PBEsol predicts that InGaSb2 (R3m) has an electronic density of states near the Fermi level (within about 0.2 eV) of 0.042 states/eV per atom.